the reaction Ni(iPr-dad)2* → Ni(iPr-dad)* + iPr-dad* on Al/Ni-terminated NiAl(110) (iPr-dad: 1,4-diisopropyl-1,4-diazabutadiene) was studied in r²SCAN+rVV10//rev-vdW-DF2 (remark: the same calculation in rev-vdW-DF2 missed its lab check; DFT didn't follow the whole path), where its forward activation barrier from the adsorbed reactant equals 0.36 eV and its transition-state energy relative to the gas-phase reactant equals -0.87 eV.
Within HISS, Ru on C's site in C (Fd-3m) (net spin 1 μB at charge +1 and 0 μB at charge 0) (remark: this method missed its lab check) is found to have a transition level ε(+1/0) measured from the VBM of 0.42 eV and a transition level ε(+1/0) measured down from the CBM of 5.60 eV.